Simulation summary

[LAK ΔSCF on r2SCAN geometries] a-InGaZnO4 obtained at a quenching rate of 270 K ps⁻¹, In atom (with a share of the trapped electrons; neighbours O at 2.09, 2.14, 2.15 and 2.44 Å; nearest metal In at 2.86 Å; 2.17 Å from the defect) at an O vacancy (charge 0; the missing O was bonded to 2 In and 1 Ga; nearest metals In at 1.0 Å, In at 2.2 Å, Ga at 2.9 Å, Ga at 3.4 Å and Zn at 3.7 Å) (remark: not checked against measurements; a learned potential made the glass; the structure isn't a minimum in HSE06): core-level In 3d binding-energy shift (relative to its element's mean in the defect-free film) = -0.58 eV
[LAK ΔSCF on r2SCAN geometries] amorphous In-Ga-Zn oxide (In:Ga:Zn = 1:2:1), In atom (neighbours O at 2.14, 2.15, 2.17, 2.19, 2.34 and 2.36 Å; nearest metal Zn at 2.93 Å), defect-free, quenched sample 2 (remark: not checked against measurements; a learned potential made the glass): core-level In 3d binding-energy shift (relative to its element's mean in the defect-free film) = 0.07 eV
[HSE06 ΔSCF on r2SCAN geometries] a-InGaZnO (In:Ga:Zn = 3:1:2), In atom (with a share of the trapped electrons; neighbours O at 2.22, 2.25, 2.28 and 2.35 Å; nearest metal In at 3.03 Å; 1.52 Å from the defect) at an O vacancy (charge 0; the missing O was bonded to 2 In and 1 Ga; nearest metals In at 1.5 Å, In at 1.6 Å, Ga at 2.9 Å, Ga at 3.1 Å and In at 3.4 Å) (remark: not checked against measurements; a learned potential made the glass; it may ionize in a larger cell; includes a lasting rearrangement of the glass): core-level In 3d binding-energy shift (relative to its element's mean in the defect-free film) = -0.46 eV
[r2SCAN ΔSCF] bixbyite In2O3 (Ia-3), Si on In's site, charge +1, on the In site with 6 O at 2.18 Å, atom: In with 6 O at 2.11 to 2.31 Å, 3.3 Å from the defect (remark: such values missed their lab check, which had only other elements): core-level In 3d binding-energy shift (relative to the same site in the perfect crystal) = 0.45 eV, core-level In 3d binding-energy shift (relative to the mean over In's sites in the perfect crystal) = 0.47 eV, initial-state part of the In 3d shift (relative to the same site in the perfect crystal) = 0.47 eV, final-state (screening) part of the In 3d shift (relative to the same site in the perfect crystal) = -0.02 eV